BEEF-vdW run on BaSeP2O8 (space group C2/m), -4.5% biaxial strain in the (001) plane finished: E_strain = 27.92 meV atom⁻¹, mean in-plane stress σ∥ (positive = tensile) = -6.901 GPa
rev-vdW-DF2 run on HgGaBr4 (space group P-1), +4.5% biaxial strain in the (001) plane, other dimensions held finished: E_strain = 7.035 meV atom⁻¹, mean in-plane stress σ∥ (positive = tensile) = 0.765 GPa
PET-OMat-S (machine-learned potential) run on FeIr4 (space group C2/m), -3% biaxial strain in the (001) plane, other dimensions held finished: E_strain = 69.88 meV atom⁻¹, mean in-plane stress σ∥ (positive = tensile) = -28.66 GPa
r²SCAN run on Zn4P6N12S (space group I-43m), -3% uniaxial strain along [111] finished: E_strain = 8.709 meV atom⁻¹, longitudinal stress in uniaxial tension (+) or compression (−) = -7.544 GPa
r²SCAN run on La2Pt2SiGe3 (space group Amm2), +1.5% uniaxial strain along [001] (remark: doubtful) finished: E_strain = 1.741 meV atom⁻¹
PET-OMat-S (machine-learned potential) run on iron distannide (FeSn2) (space group I4/mcm), +3% shear strain between [100] and [001] finished: E_strain = 2.381 meV atom⁻¹, shear stress = 1.309 GPa
PET-OMat-S (machine-learned potential) run on Hf3Zr3GeSi2 (space group P-62m), +1.5% biaxial strain in the (11-20) plane, other dimensions held finished: E_strain = 7.426 meV atom⁻¹, mean in-plane stress σ∥ (positive = tensile) = 3.953 GPa
r²SCAN run on Cd6Zn2Se5Te3 (space group P3m1), +0.75% shear strain between [0001] and [1-100] finished: E_strain = 0.064 meV atom⁻¹, shear stress = 0.101 GPa